AlZn$_{16}$Y$_2$ (R3m) by r²SCAN => 4d-projected electron count per Y site in the occupied bands 3.0, centroid of the occupied Y 4d PDOS (E$_F$ = 0) -2.25 eV, 3d-projected electron count per Zn site in the occupied bands 10, centroid of the occupied Zn 3d PDOS (E$_F$ = 0) -7.94 eV, 3p-projected electron count per Al site in the occupied bands 3.5, centroid of the occupied Al 3p PDOS (E$_F$ = 0) -3.84 eV
Ga$_4$PtIr$_3$Ca$_2$ (P$\bar{4}$m2) by r²SCAN => 5d-projected electron count per Ir site in the occupied bands 8.3, centroid of the occupied Ir 5d PDOS (E$_F$ = 0) -2.53 eV, 5d-projected electron count per Pt site in the occupied bands 9.0, centroid of the occupied Pt 5d PDOS (E$_F$ = 0) -3.64 eV, 4s-projected electron count per Ga site in the occupied bands 1.2, centroid of the occupied Ga 4s PDOS (E$_F$ = 0) -7.06 eV
Ga$_2$Pd$_4$MgSc (P4/mmm) by r²SCAN => 3d-projected electron count per Sc site in the occupied bands 1.7, centroid of the occupied Sc 3d PDOS (E$_F$ = 0) -2.98 eV, 4d-projected electron count per Pd site in the occupied bands 9.4, centroid of the occupied Pd 4d PDOS (E$_F$ = 0) -3.56 eV, 4s-projected electron count per Ga site in the occupied bands 1.2, centroid of the occupied Ga 4s PDOS (E$_F$ = 0) -7.06 eV
AlAu$_4$Ag (Cmmm) by r²SCAN => 4d-projected electron count per Ag site in the occupied bands 9.9, centroid of the occupied Ag 4d PDOS (E$_F$ = 0) -4.47 eV, 5d-projected electron count per Au site in the occupied bands 9.7, centroid of the occupied Au 5d PDOS (E$_F$ = 0) -4.61 eV, 3p-projected electron count per Al site in the occupied bands 2.5, centroid of the occupied Al 3p PDOS (E$_F$ = 0) -4.22 eV